Compound; Space group; System; Functional; V/N [A^3/atom]
monoclinic AlCuPt2; P2/m; +1% uniaxial strain along [001]; MACE-MPA-0 (machine-learned potential); 14.5
trigonal Cu3W2Ti2; P3m1; -; HSE06; 14.1